Computed values

crystal  space group  case  theory  remark  result
monoclinic KGeH3  P21/m, No. 11  -  PBEsol  -  bulk modulus 13 GPa
Nb2PtGa3  P63/mmc  -  r²SCAN  -  density of states within about 0.4 eV of the Fermi level 0.350 states/eV per atom
orthorhombic YSc2N3  Pmmn, No. 59  (100) facet, slab thickness = 9.7 Å  HSE06  -  theoretical band gap 1.5 eV
monoclinic Sn3Si13  Cm, No. 8  neutral tin-site vacancy (V_Sn) (site 1 of 3), 32-atom supercell, Si-rich conditions  PBEsol  doubtful: it relaxed to a cell whose proportions differ from the given one's by over 8%  formation energy 2.5 eV
orthorhombic HgS  Pmn21, No. 31  -  MVS  -  median energy of the optical transitions 5.167 eV
HfNbN2  Pbcm  -  r2SCAN+SOC  -  density of states within about 0.4 eV of the Fermi level 0.293 states/eV per atom
orthorhombic IrNi5  Amm2, No. 38  (010) facet, slab thickness = 6.4 Å  HSE06  -  theoretical band gap 0.0 eV
Sr2Ag  -  (101) surface slab, ~10 Å thick, outermost Sr replaced by La  SOGGA  -  density of states within about 0.2 eV of the Fermi level 1.204 states/eV per atom
rhombohedral GaAl6As7  R3, No. 146  -  HSE06  -  theoretical widest gap near the Fermi level 2.094 eV; theoretical gap between filled and empty levels 2.094 eV
CsRbH2Br2Cl2  C2  -  r²SCAN  -  mean electron effective mass 0.40 electron masses
tetragonal In4GaAs5  I-4, No. 82  (100) facet, slab thickness = 19.0 Å  LDA  -  electron affinity 4.1 eV
tetragonal CaCo2Si2  I4/mmm, No. 139  (100) facet, slab thickness = 7.7 Å  HSE06  -  work function 4.0 eV
tetragonal YInBi2  P4/mmm, No. 123  (110) facet, slab thickness = 8.8 Å  r²SCAN  -  surface energy 0.5 J/m²
monoclinic In3GaNAs3  Cm, No. 8  (010) facet, slab thickness = 10.1 Å  r²SCAN  -  electron affinity 4.5 eV
orthorhombic Sc2S2Te  Immm, No. 71  (010) facet, slab thickness = 10.1 Å  r²SCAN  -  ionization potential 5.7 eV
orthorhombic Hf4O  Fdd2, No. 43  -  PBEsol  -  bulk modulus 147 GPa
Sc6AsS5  C2/m  -  PBEsol  -  bulk modulus 106 GPa
trigonal LaPdTl  P31m, No. 157  -  rev-vdW-DF2  -  density of states within about 0.4 eV of the Fermi level 0.641 states/eV per atom
hexagonal Ca3WN3  P63/m, No. 176  -  MS-B86bl  -  density of states within about 0.4 eV of the Fermi level 0.366 states/eV per atom
tetragonal Pt9Sn2Bi  P4/mmm, No. 123  neutral platinum-site vacancy (V_Pt) (site 3 of 4), relative to the pure elements, supercell of 24 atoms  r2SCAN+SOC  doubtful: it includes the strain energy of another functional's geometry  formation energy 0.6 eV
monoclinic In2Ga2P3As  Pm, No. 6  neutral phosphorus on the arsenic site (P_As) (next to 1 Ga and 3 In), supercell size: 32 atoms  HSE06  -  theoretical widest gap near the Fermi level 1.345 eV; theoretical gap between filled and empty levels 1.345 eV
ScCo  Pm-3m  Ir substituting for Co, 1 in 16  r²SCAN  doubtful  net spin moment of the cell 3.978 μB
ZrTi3N  Pm-3m  neutral N vacancy, 35-atom cell, from the pure elements  PBEsol  -  formation energy 4.1 eV
HfCo2B2  I4/mmm  (100) surface, 3.4 Å film  r²SCAN  -  work function 4.3 eV